DFT results

Calculations on an atomically thin sheet of Bi3Sb3Se3Te5S with PET-OMat-S (machine-learned potential) (remark: doubtful: the cell and its end members may not have kept one structure) yield an energy of mixing from BiSbSeTe2 and BiSbSeS2 as such sheets of -3.023 meV/atom.